First-principles data

PBEsol on HSE06 geometries gives a substitutional S atom in Si-I (charge +1, spin 1/2, about C3v symmetry, nucleus: Si with 3 Si at 2.35 Å and 1 S at 2.42 Å, 3.97 Å from the atom with the most spin) a net spin on the atom (in its Voronoi cell) of 0.085 electrons.